Calculated properties

hybrid DFT (HSE06) run on CoAgSn6 (space group R-3) finished: volume = 24.1 Å³ per atom
rev-vdW-DF2 run on trigonal S4 Se2 W3 (space group P3m1) finished: volume = 19.4 Å³ per atom